First-principles data

gas-phase reaction e + C6F14 → CF3CF2CFCF2CF2CF3 + F⁺ + 2e, parent molecule: perfluorohexane
functional: PBE0-D3(BJ)//ωB97X-D3(BJ)
thermodynamic threshold energy at 0 K: 22.04 eV